We ran ωB97M-V//r²SCAN+rVV10 with a CCSD(T) cluster correction on the etch step (*O)2SiF2 + Cl(g) → (*O)SiClF2 + *O• (Cl• breaking the Si-O back bond, from the Si side; once the site has reacted with 1 HF) on amorphous SiO$_{2}$ surface with an F coverage of 4.1 nm⁻² (initial first coordination shell of one Si: F at 1.56, 1.57 Å and O at 1.60, 1.60 Å, in-plane cell area 1.45 nm²) (remark: not checked against measurements; one patch of a glass that a learned potential made; one site of one small amorphous model; the surface is metastable, as it has a lower form; without the halogen atom's spin-orbit coupling) and found that its reactant adsorption energy before reaction (negative means binding) is -0.30 eV.
We ran rev-vdW-DF2//r²SCAN+rVV10 on the etch step (*Si)(*SiH)2Si• + HCl(g) → (*Si)(*SiH)2SiCl + H(g) (the dangling bond taking Cl from HCl) on Si(110) surface with each topmost Si atom bonded to one H atom (in-plane cell area of 1.25 nm²) (remark: not checked against measurements) and found that its E$_{ads}$ of the reactant (negative if bound) is -0.25 eV and its ΣE(isolated products) − ΣE(isolated reactants) is 0.43 eV.